First-principles data

[RPBE on r²SCAN geometries] TaN (P-62m, #189), vacancy-mediated migration of silicon, substituting for Ta, as a complex with a vacant Ta site (remark: the same calculation in r2SCAN missed its lab check; may not be converged with the cell's size): Q at fixed vacancy concentration = 4.01 eV
[optB86b-vdW on r²SCAN geometries] ScAl (Pm-3m, #221), vacancy-mediated migration of germanium, substituting for Al, as a complex with a vacant Al site (remark: the same calculation in r2SCAN missed its lab check; the whole cell distorts, so it may depend on the cell's size; an upper bound): Q at fixed vacancy concentration = 2.25 eV
[optB86b-vdW on r²SCAN geometries] MoN (Pnma, #62), vacancy-mediated migration of hafnium, replacing molybdenum, paired with a molybdenum vacancy, with b < c < a (remark: the same calculation in r2SCAN missed its lab check; the perfect host can distort, which makes this less sure; a structure wasn't relaxed in its final electronic state): Q at fixed vacancy concentration = 2.78 eV
[RPBE on r²SCAN geometries] Ta2AlC (P63/mmc, #194), vacancy-mediated migration of vanadium, substituting for Al, as a complex with a vacant Al site (remark: the same calculation in r2SCAN missed its lab check): Q at fixed vacancy concentration = 1.15 eV
[optB86b-vdW on r²SCAN geometries] NbSi2 (P6222), Pt migration by the vacancy mechanism, on Nb's site, paired with a vacancy of Nb (remark: the same calculation in r2SCAN missed its lab check; an upper bound): Q at fixed vacancy concentration = 4.37 eV
[r2SCAN] Mo3Al (Pm-3n, #223), vacancy-mediated migration of beryllium, begun from Be on an Mo site and an Mo vacancy, lowest pair configuration with Be relocated to an Al site (remark: this method missed its lab check; an upper bound): Q at fixed vacancy concentration = 2.05 eV
[RPBE on r²SCAN geometries] ZrC (Fm-3m, #225), vacancy-mediated migration of antimony, substituting for Zr, as a complex with a vacant Zr site (remark: the same calculation in r2SCAN missed its lab check; a lower path may be missing): Q at fixed vacancy concentration = 2.37 eV
[RPBE on r²SCAN geometries] HfB2 (P6/mmm, #191), vacancy-mediated migration of aluminum, substituting for Hf, as a complex with a vacant Hf site (remark: the same calculation in r2SCAN missed its lab check; may not be converged with the cell's size; an upper bound; a lower path may be missing): Q at fixed vacancy concentration = 5.14 eV
[optB86b-vdW on r²SCAN geometries] IrSi (Pnma, #62), vacancy-mediated migration of copper, Si sublattice, paired with V_Si, lattice parameters b < a < c (remark: the same calculation in r2SCAN missed its lab check): Q at fixed vacancy concentration = 0.46 eV
[RPBE on r²SCAN geometries] W2C (P-31m, #162), vacancy-mediated migration of cadmium, substituting for W, as a complex with a vacant W site (remark: the same calculation in r2SCAN missed its lab check): Q at fixed vacancy concentration = 2.86 eV
[RPBE on r²SCAN geometries] RuSi (Pm-3m, #221), vacancy-mediated migration of rhodium, substituting for Ru, as a complex with a vacant Ru site (remark: the same calculation in r2SCAN missed its lab check; an upper bound; sensitive to the numerical settings): Q at fixed vacancy concentration = 3.49 eV
[PBEsol on r²SCAN geometries] TaSi2 (P6222, #180), vacancy-mediated migration of gallium, substituting for Si, as a complex with a vacant Si site (remark: the same calculation in r2SCAN missed its lab check): Q at fixed vacancy concentration = 0.75 eV